First-principles data

compound; symmetry; system; method; remark; max. atomic spin moment ms [Bohr magnetons]
Fr4TeO5; #79; substitutional Ta impurity at the Te site, 1/4 substitution; OFR2; doubtful: the cell's symmetry or starting geometry may have kept it from a lower structure; 0.222
Co5Ni6Cu; #65; -; HSEsol; -; 2.187
LiTl2TiCl6; P-3m1; (10-10) surface, 11.9 Å film; MS-PBEl; -; 0.893
NaTl2CrCl6; #164; (11-20) facet, 6.9-Å-thick slab; GGA-PBEsol; -; 2.703
Ba2NiF6; #164; (10-10) facet, 9.9-Å-thick slab; LDA+U; -; 1.745
VHf2Se4S2; C2/m; -; HSE; -; 1.144
VO2; #63; (110) facet, 4.7-Å-thick slab; r²SCAN; -; 1.531
GdO2; C2/m; (010) surface, 3.9 Å film; GGA-PBEsol; -; 6.792
Li2UTe3; #12; (010) facet, 6.4-Å-thick slab; GGA-PBEsol; -; 2.105
BaOsF6; #148; (11-20) facet, 11.2-Å-thick slab; GGA-PBEsol; -; 1.144
La3CuO6; #36; neutral La self-interstitial, supercell of 40 atoms; r²SCAN; -; 0.875
Mn2GeSe4; #121; (101) facet, 5.1-Å-thick slab; r²SCAN; not the ground state; 4.405